atomic H adsorbed on Ru(0001) precovered with 1.9 dmpd per nm², 1.59 nm² cell, dmpd: 2,4-dimethylpentadienyl; RPBE//rev-vdW-DF2 (remark: the same calculation in rev-vdW-DF2 missed its lab check on clean surfaces); ΔE_f (vs. H2(g)): -0.31 eV
gas-phase reaction SiCl3OCH3 → SiHCl3 + HCHO; r2SCAN+rVV10//PBE0-D3(BJ) (remark: the same calculation in ωB97M-V missed its lab check on main-group barriers); activation enthalpy ΔH‡ at 298 K, one step: 325.3 kJ mol⁻¹
amorphous In-Zn mixed oxide with a molar In-to-Zn ratio of 1:3, O atom (neighbours Zn at 1.92 Å (which has 4 O), Zn at 2.04 Å (4 O), Zn at 2.06 Å (5 O), In at 2.20 Å (5 O)), undefected host, quenched structure no. 3, broadening width 1 eV, energies corrected to reproduce the experimental peak in ZnO; r2SCAN with a full core hole (remark: not checked against measurements; a learned potential made the glass); O K-edge absorption intensity at the top of peak 1 of 3 (as a cross section): 1.11 Mb; O K-edge XAS intensity at the top of peak 2 of 3 (as a cross section): 0.51 Mb; absolute height of the 3rd of 3 oxygen K-edge absorption peaks: 0.49 Mb
an isolated pair of neutral Be and Cr atoms, lowest electronic state found, spin-unrestricted; scalar-relativistic r2SCAN (remark: spin-contaminated, so the true ground state's may differ); net number of unpaired spins at a separation of 0.45 Å: 0.00; net number of unpaired spins at a separation of 0.5 Å: 0.00; net number of unpaired spins at a separation of 0.6 Å: 0.00; net number of unpaired spins at a separation of 0.7 Å: 0.00; net number of unpaired spins at a separation of 0.8 Å: 0.00; net number of unpaired spins at a separation of 0.9 Å: 0.00
CH3C(CH)CH adsorbed on Al/Rh-terminated RhAl(110); rev-vdW-DF2; shortest interfacial C–Rh bond, adsorbate C to surface Rh: 2.08 Å; shortest interfacial C–Al bond, adsorbate C to surface Al: 2.00 Å; largest C-H bond length inside the adsorbate: 1.12 Å; longest C-C bond length in the adsorbate: 1.51 Å
C1 Si1 (space group #186), V_C at the C core of the basal-plane 30° Shockley partial, 4H polytype, Burgers vector 1/3⟨1-100⟩, line along ⟨11-20⟩, glide plane (0001), core structure: glide set, with its core atoms paired along the line, one defect per 12.3 Å of line; r2SCAN (remark: this method missed its lab check in Si); dislocation binding energy with the Fermi level at the middle of the band gap, positive if attractive, defect charge +2 in the bulk and 0 at the dislocation core: 3.70 eV; defect–dislocation binding energy for q = +1, positive for attraction: 3.22 eV; defect–dislocation binding energy for q = 0, positive for attraction: 3.76 eV
the gas-phase ion-pair formation e⁻ + Pd(OH)2 → Pd(OH)⁺ + OH⁻ + e⁻; CCSD(T)//ωB97X-D3(BJ) (remark: not checked against measurements); thermochemical reaction threshold ΔE(0 K): 9.73 eV
the product complex of the gas-phase silylation InF3 + Si2H6 → In(SiH3)F2 + SiH3F, singlet; ωB97M-V//ωB97X-D3(BJ) (remark: not checked against measurements); H(298 K) − ΣH(free reactants, 298 K): -199.2 kJ mol⁻¹
elementary step MoO(C6H6)* + * → Mo(C6H6)* + O* on Mo(321); RPBE//rev-vdW-DF2 (remark: only an estimate, as no saddle converged); activation energy from the adsorbed reactant: 0.69 eV
non-crystalline In–Ga–Zn oxide with [In]:[Ga]:[Zn] = 2:1:2, O atom (bonded to 3 In and 1 Zn; 3.01 Å from the defect) at interstitial H (charge +1; as a hydroxyl; nearest metals In at 2.6 Å, Zn at 2.7 Å, In at 2.7 Å, In at 2.7 Å and In at 2.8 Å); r2SCAN (remark: such values missed their lab check; a learned potential made the glass); ¹⁷O quadrupolar coupling constant C_Q: -2.30 MHz; EFG tensor asymmetry: 0.86
Zr(NMe2)4 adsorbed on a free sheet of graphene, molecularly adsorbed at 0.77 per nm²; r2SCAN+rVV10 (remark: not checked against measurements); binding energy to the surface (negative if bound): -0.69 eV
Ti5Si3 (space group P63/mcm), Al migration by the vacancy mechanism, on Ti's site, paired with a vacancy of Ti; RPBE on r2SCAN geometries (remark: not checked against measurements; activation energies built on it missed their lab check); migration barrier E_m (∥ [001]): 2.46 eV; upper bound on the 3D migration barrier: 2.73 eV; energy of the highest solute–vacancy exchange transition state above the lowest-energy solute–vacancy pair: 1.75 eV
C1 W1 (space group #187), free-standing (0001) slab, 4.12 nm thick,, 29 atomic layers, W-terminated on both sides, T = 300 K, transport along [1-100]; RPBE on rescaled r2SCAN geometries (remark: not checked against measurements); ballistic Landauer conductance per unit width at μ − E_F = -0.2 eV: 21.0 G₀/nm; ballistic Landauer conductance per unit width at μ − E_F = -0.1 eV: 18.6 G₀/nm; ballistic Landauer conductance per unit width at μ − E_F = +0.1 eV: 14.2 G₀/nm; ballistic Landauer conductance per unit width at μ − E_F = +0.2 eV: 12.4 G₀/nm
one N atom replacing one O atom in amorphous In-Ga-Zn oxide (In:Ga:Zn atomic ratio 3:1:1), mean of the values at the individual sites; HSE06 (remark: a learned potential made the glass; not checked against measurements, and a related check on crystals missed; the sites that gave a value needn't be typical); reaction energy ΔE for V_O (charge +2) + ½N2 → filled site (charge -1) with E_F at the conduction band minimum (negative if favourable): 1.37 eV
clean Co(0001), C atom (in C4H10Al; bonded to 2 H, C and Al; C-C 1.53 Å, C-Al 1.98 Å) of reacted AlEt3 (split into C4H10Al (on Co) and C2H5 (on Co)), surface coverage 1.19 nm⁻²; PBEsol ΔSCF on r2SCAN+rVV10 geometries (remark: not checked against measurements; other products may be lower; the hole is probably overscreened in this small cell); core-level C 1s binding-energy shift (relative to C bonded to 2 H, C and Al in gaseous AlEt3, after adding the adsorbate-free surface's work function): -0.77 eV
elementary step MoO(NH)(OH)Cl* → MoO(NH)Cl* + OH* on the Mo/N termination of β-Mo2N(001); harmonic transition-state theory on r2SCAN+rVV10//rev-vdW-DF2 (remark: the same calculation in rev-vdW-DF2 missed its lab check on barriers); decadic logarithm of the forward rate coefficient in s⁻¹ at 200 °C: 2.4; decadic logarithm of the forward rate coefficient in s⁻¹ at 300 °C: 4.3; decadic logarithm of the forward rate coefficient in s⁻¹ at 400 °C: 5.7; log₁₀(k_−1/s⁻¹), reverse step, per site with θ = 1 for each reacting adsorbate, T = 300 °C: 12.4
clean TiN (100) facet, reaction Ru(EtCp)2 → C14H17Ru* + H* (by C-H scission, on the surface's metal atoms; Ru(EtCp)2 = bis(ethylcyclopentadienyl)ruthenium), 10 Pa gas pressure, 1.16 nm² cell; transition-state theory on r2SCAN+rVV10 (remark: this method missed its lab check on sticking probabilities; crowded by its periodic images); common logarithm of the rate coefficient for the reverse process (per second) at 250 °C: 3.9; log10 of the reactive sticking probability at 250 °C: -7.1
gas-phase ion-pair formation e⁻ + As(vinyl) → As⁻ + C2H3⁺ + e⁻; ωB97M-V//ωB97X-D3(BJ) (remark: not checked against measurements); thermochemical reaction threshold ΔE(0 K): 10.54 eV
Be1 Pd2 (space group #139); LAK (remark: not checked against measurements); total Fermi surface area, summed over both spins: 33.2 Å⁻²; average Fermi velocity: 9.77 ×10⁵ m/s; N(E_F): 0.265 states/(eV atom)
Mo at the Σ5 (310)[001] symmetric tilt grain boundary in fcc Cu, one solute atom per 0.81 nm²; PBEsol (remark: the same calculation in r2SCAN missed its lab check); segregation energy at the most stable site, relative to a substitutional site in bulk Cu (negative = favorable segregation): -0.78 eV
IrCl3/Ir(111); optB88-vdW//rev-vdW-DF2 (remark: the same calculation in rev-vdW-DF2 missed its lab check); ΔE_ads (negative for stable adsorption): -4.57 eV; formation energy (reference species: Ir(s), HCl(g), H2(g)): -1.52 eV
complex of one oxygen vacancy and 2 fluorine atoms near the a-Al2O3/a-In3GaZn2O8 interface, 0.4 angstroms inside the Al2O3 (amorphous) from interface 2; HSE06 (remark: one site in one model); integrated spin density in charge state 0: 0.00 μB
cluster of 3 Rh atoms on the bare monoclinic HfO2(-111) surface, lowest-energy geometry found, no chemical reaction with the support; r2SCAN+rVV10 (remark: this method missed its lab check; rests on an intact structure that is metastable against reacting with the surface); E_b = [n E_adatom/slab − E_cluster/slab − (n − 1) E_slab]/n: 0.84 eV; binding energy of one atom to the rest of the adsorbed cluster, relative to an isolated adatom (positive if bound): 1.19 eV
Hf2Si2O5N2 in the amorphous state, reaction Hf-N + NH3 → Hf-NH2 + H-N of one molecule with one Hf-N bond, representative scissile bond of 2.38 Å, attacked Hf center bearing 4 O and 2 N, departing N bearing 2 Si and 2 Hf, angled 94°, 96° and 141° from that bond; PBE0-D3(BJ) on r2SCAN+rVV10 geometries (remark: barely checked against measurements; a learned potential made the glass; other bonds change too; probably about 0.2 eV too low, to judge by coupled cluster on molecules; the search is unsure in glasses with a metal; the highest of 2 saddles); E(TS) − E(free molecule) − E(empty glass): 1.74 eV; reaction barrier measured from the molecule's most stable state beside the bond: 1.77 eV
clean Si0.25Ge0.75(001)-2×1, band of the rock of GeH3 bonded to Si (mixed with the motion of the slab's own bonds; 2 modes per cell) at the reacting site after the step GeH4(g) → GeH3* + H* (at the two atoms of one dimer (bare Si and bare Si)), A_cell = 2.5 nm²; r2SCAN+rVV10 (remark: not checked against measurements; this method's intensities are noisy on Si and Ge, and weak ones by twofold or more; the product may have lower forms); surface-normal component of the infrared intensity per cell: 0.7 km/mol
wurtzite GaN with Zn on 8.33% of the cation sites and Ta on 4.17% of the cation sites, stress-free, one quasi-random Ga42Zn4Ta2N48 cell; r2SCAN+rVV10; volume/cation: 22.94 Å3; c/a: 1.625; average internal structural parameter u: 0.3770
B2 Lu1 Os3 (space group #191), r²SCAN geometry; r2SCAN + spin-orbit coupling + Boltzmann transport with a constant relaxation time (remark: the same calculation in r2SCAN missed its lab check on Hall coefficients for a constant mean free path; the mean Hall coefficient's sign depends on the scattering that is assumed); normal Hall coefficient at 295 K (low field along a, negative for n-type conduction): 1.91 ×10⁻¹⁰ m³/C; ordinary Hall resistivity per unit field ρ_H/B at 295 K for weak B along c (negative for electron-like conduction): -0.956 ×10⁻¹⁰ m³/C; ordinary Hall effect (OHE) coefficient averaged over orientations at 295 K (weak field, negative for electrons): 0.952 ×10⁻¹⁰ m³/C
non-crystalline In–Ga–Zn oxide with [In]:[Ga]:[Zn] = 1:1:4, O atom (bonded to 4 Zn; 3.25 Å from the defect) at an O vacancy (charge +2; the missing O was bonded to 1 Ga and 3 Zn; nearest metals Zn at 1.8 Å, Zn at 2.3 Å, Zn at 2.3 Å, Ga at 2.3 Å and Ga at 3.2 Å); r2SCAN (remark: not checked against measurements; a learned potential made the glass; includes a lasting rearrangement of the glass; without the cell's charged background, about 0.2 eV higher per unit of positive charge; with the core hole its sign may differ); O 1s XPS binding energy shift (initial-state approximation) referenced to the mean of all O sites in the defect-free film: 0.24 eV; O 1s binding energy shift in the initial-state approximation, relative to the same atom without the defect: 0.24 eV
complex of one oxygen vacancy and 2 hydrogen atoms near the a-SiO2/a-InGaZnO4 interface, 1.3 angstroms inside the InGaZnO4 (amorphous) from interface 1; HISS (remark: one site in one model; not checked against measurements); E_b relative to 2 free H atoms (positive if bound), E_F at the CBM of a-InGaZnO4: 5.25 eV
reaction TiBr* + H* → Ti* + HBr* on Si-terminated C54-TiSi2(111); optB88-vdW//rev-vdW-DF2 (remark: this method puts whole depositions too far uphill); ΔE of reaction with adsorbates at infinite separation: 2.26 eV
zinc-blende InP (space group #216), As replacing In (As(In)), [defect] = 1×10²⁰ cm⁻³, q = +2, ignoring scattering from mobile carriers; HSE06 (partly with r2SCAN force constants) + T-matrix and Boltzmann transport (remark: the same calculation in r2SCAN missed its lab check on dopants that give free carriers); mean phonon-defect scattering rate τ⁻¹ at 0.5 THz from the mass perturbation V_M alone: 0.0055 ns⁻¹; mean phonon-defect scattering rate τ⁻¹ at 1 THz from the mass perturbation V_M alone: 0.11 ns⁻¹; mean phonon-defect scattering rate τ⁻¹ at 1.5 THz from the mass perturbation V_M alone: 0.88 ns⁻¹; mean phonon-defect scattering rate τ⁻¹ at 2 THz from the mass perturbation V_M alone: 6.2 ns⁻¹; mean phonon-defect scattering rate τ⁻¹ at 3 THz from the mass perturbation V_M alone: 34 ns⁻¹
formation of the TiCl2(NH2)⁺/NH2⁻ ion pair in electron collisions with free TiCl2(NH2)2 molecules; B2GP-PLYP-D3(BJ)//ωB97X-D3(BJ) (remark: not checked against measurements); thermochemical reaction threshold ΔE(0 K): 10.81 eV